Simulation summary

LAK on r2SCAN geometries predicts that an O atom (bonded to 1 In, 1 Ga and 1 Zn; 2.37 Å from the defect) at interstitial H (charge +1; as a hydroxyl; nearest metals Zn at 2.5 Å, Zn at 2.6 Å, In at 2.7 Å, Zn at 2.9 Å and Zn at 3.0 Å) in a-InGaZnO$_4$ (cooling rate 3 K/ps) (remark: such values missed their lab check; a learned potential made the glass) has a quadrupole coupling C_Q of ¹⁷O of 3.71 MHz.